First-principles data

According to HSE06 hybrid DFT, the V_O⁰ defect in Gd₂Ge₂O₇ in #12 has a vacancy-induced change in total magnetic moment of 0.00 Bohr magnetons.
At the r2SCAN+U level, La₆O₁₃Zn₄ in #8 shows a shear elastic modulus of 40 GPa and an E of 106 GPa.
At the HSE06 hybrid DFT level, tetragonal BaO₂ in #139 shows a formation energy of -1.91 eV/atom. As measured, it has a formation enthalpy of -630 kJ/mol, or -2.18 eV/atom (tetragonal, 298 K).
At the r2SCAN+rVV10 level, the (112) surface of Ba₅Ge₂N₆ in #15 (remark: perhaps lowered by a distortion) shows a surface energy γ of 0.82 J m-2.
According to r2SCAN meta-GGA, GaSc₂Te in #194 has a mass density of 5.13 g/cm³, an energy above the convex hull of competing phases of 97 meV atom⁻¹, a crystal binding energy relative to isolated atoms of 4.22 eV/atom and a density of states at the Fermi level of 0.46 per eV per atom.
According to DFT-LDA, the (312) surface of SrCa2Be2ZnSi3 in Cmcm has an electron work function of 3.73 eV.
According to r2SCAN meta-GGA, the (110) surface of GaRu₂Sc in #225 has an electron work function of 4.31 eV.
According to r2SCAN meta-GGA, Fe₂GeTa in #225 has a bulk modulus B0 of 194 GPa.
According to r2SCAN meta-GGA, B6AsN4 in P-3 has a formation energy of -0.92 eV/atom.
According to RPBE, the (001) surface of Ta4Co3Au2 in I4/mmm (remark: on (001), next to Au) has a dissociative chemisorption energy of H₂O with fragments on neighbouring sites at the RPBE level of 1.17 eV.
At the r2SCAN meta-GGA level, Bi₄C₅Hf₇ in #164 shows a magnetic moment of 0.00 μB per atom.
At the HSEsol level, AuCd₆Mg₆P₂₃Sn₁₂ in #1 shows a magnetic moment of 0.00 μB per atom.
According to r2SCAN meta-GGA, the (101) surface of Ga₄Mn₃ in #12 has a surface energy γ of 1.14 J m-2.
At the r2SCAN meta-GGA level, the (10-10) surface of La3AlN in P63/mmc shows a surface energy γ of 0.93 J m-2.
At the r2SCAN+rVV10 level, Sc3Ge6SbTe12 in P-1 shows a formation energy of -0.49 eV/atom.
According to r2SCAN meta-GGA, the (001) surface of Cu₂SiSr in #59 has an electron work function of 2.44 eV.
At the r2SCAN meta-GGA level, T′-Nd2CuO4 in I4/mmm shows a bulk modulus B0 of 150 GPa.
At the r2SCAN meta-GGA level, AlSc₅ in #187 shows a mass density of 3.02 g/cm³, an energy above the convex hull of competing phases of 147 meV atom⁻¹, a crystal binding energy relative to isolated atoms of 4.00 eV/atom and a density of states at the Fermi level of 1.24 per eV per atom.
According to r2SCAN+rVV10, Ba₂P in #166 has a bulk modulus B0 of 14 GPa.
At the HSE06+D3 level, AgCu₃I₄ in #62 shows a calculated min. direct gap of 2.49 eV, a calculated E_gap with SO coupling of 2.27 eV, a mass density of 6.04 g/cm³ and an energy above the convex hull of competing phases of 22 meV atom⁻¹.
According to HSE06 hybrid DFT, Cd₄Cu₂Ga₃LiS₁₀ in #5 has a calculated energy band gap of 2.14 eV.
According to HSE06 hybrid DFT, CuGa₃P₂Se₂ in #115 has a magnetic moment of 0.00 μB per atom.
According to a photodiode's simulation (drift-diffusion, with HSE06's gap and AMSET on r2SCAN's bands), CuAu7(SeO3)8 in P-1 (wavelength: 1310, thickness: 1000, diameter: 30, bias: 2, gap: HSE06, bands: semilocal) has a photodiode f_3dB of 0.31 GHz, a QE at 1310 nm of 100 %, a bandwidth-efficiency product (BEP) of 0.31 GHz and a saturation photocurrent per unit area of 20.6 A/cm².
According to the study of adsorption in the RPA (on RPBE's orbitals and structures), the (111) surface of GaGeRu₂ in #123 (sites: 2) has an energy of on-top CO relative to the most favourable alternative site in the random-phase approximation of -0.57 eV.
At the r2SCAN meta-GGA level, the (010) surface of O₅SrTi₂ in #55 shows a surface energy γ of 1.15 J m-2.
At the r2SCANh level, LiMg5Nb5O17(SO4) in P1 (no spin) shows a calculated energy band gap of 4.97 eV.
According to r2SCAN meta-GGA, Zr8B5AsN4 in P63/mmc has a mass density of 6.72 g/cm³, an energy above the convex hull of competing phases of 103 meV atom⁻¹, a crystal binding energy relative to isolated atoms of 6.85 eV/atom and a density of states at the Fermi level of 0.22 per eV per atom.
According to r2SCAN meta-GGA, HfS₃Zr in #12 has a volume of 20.2 Å3/atom.
According to r2SCAN meta-GGA, the (100) surface of F₅GaPb in #19 has an ionisation energy of 8.16 eV.
At the r2SCAN+U level, LiMg₁₄Ni₄O₂₀Tc in #2 shows a shear elastic modulus of 127 GPa and an E of 307 GPa.
At the r2SCAN meta-GGA level, the (0001) surface of Ta3Au2C2 in R-3m shows a r2SCAN-calculated energy of nondissociative adsorption of H₂O of -0.28 eV.
At the r2SCAN meta-GGA level, Cs₂O₄W in #62 shows a volume of 23.5 Å3/atom.